| crystal | space group | system | method | remark | result |
|---|---|---|---|---|---|
| HfZrTiAlN | Amm2, #38 | 1/1 SL | r2SCAN | - | mean atomic volume 16 Å³ per atom |
| ZrNiGe | Pnma, #62 | - | MS-B86bl | - | density of states within about 0.4 eV of the Fermi energy 0.461 states/eV per atom |
| Mn4Co2SnSi | P-4m2, #115 | 2/2 SL | PBEsol | doubtful | total magnetic moment per atom 0.5 μ_B/atom |
| TaMoMnGe | F-43m, #216 | - | PBEsol | - | density of states within about 0.4 eV of the Fermi energy 0.798 states/eV per atom; spin polarisation near the Fermi level -39.88 %; maximum local spin moment 1.541 μB |
| Co2Ni | Pnma, #62 | - | SOGGA | - | total magnetic moment per atom 1.3 μ_B/atom |
| Ni3GeTe2 | - | sheet | rVV10 | - | formation energy from the elements -0.1 eV/atom |
| Fe2CuCo2NiCdGa | Pmm2, #25 | 1/1 SL | PBEsol+DMFT | - | calculated band gap 0.0 eV |
| CdHgO2 | Pmma, #51 | 1/1 SL | HSE06+D3(BJ) | - | calculated band gap 0.0 eV |
| InBiV2O8 | I-4, #82 | 1/1 SL | MS0 | doubtful: it includes the strain energy of another functional's geometry | formation energy from the elements -2.1 eV/atom |
| Cu2PdAuSn2 | P4/nmm | 2 + 2 superlattice | PBEsol | - | mean atomic volume 17 Å³ per atom |
| Cs3Rb3TeSe5 | P31m, #157 | 1/1 SL | r2SCAN | doubtful | harmonic mean of the directional hole effective masses 2.091 m_e |
| BaSr2TeSeS | P1, #1 | 1/1 SL | vdW-DF-cx | doubtful | effective mass of electrons 0.37 m_e |
| YErPd2As2P2 | P4mm, #99 | 1/1 SL | PBEsol | - | mean atomic volume 18 Å³ per atom |
| VWIr4 | P2/m | 1 + 1 superlattice | HSE06 | - | calculated band gap 0.0 eV |
| 2H-CuGaO2 | - | - | r2SCAN | - | effective mass of electrons 0.49 m_e |
| CoSiGe | P4/nbm, #125 | 2/2 SL | PBEsol | - | density of states within about 0.4 eV of the Fermi energy 0.393 states/eV per atom |